DFT results

TiNbCoSi2 in C2/m / r2SCAN / volume per atom: 13.8 Å^3/atom
Sc4Hf3ZrIr4Co4 in No. 215 / PET-OMat-S (machine-learned potential) / volume per atom: 16.6 Å^3/atom
V8Au in No. 139 / PBEsol / volume per atom: 13.4 Å^3/atom
Rb2PdBr4Cl2 in No. 139 / r2SCAN / volume per atom: 30.6 Å^3/atom